formula; symmetry; case; method; formation energy [eV]
ScIrNiIn; F4̄3m; neutral nickel-on-scandium antisite, 32-site supercell, all Δμ = 0 relative to the elemental phases; MACE-MPA-0 (machine-learned potential); 2.43
MgMnSn₄; Fmmm; neutral manganese vacancy defect, 24-site supercell, all Δμ = 0 relative to the elemental phases; r²SCAN; 0.82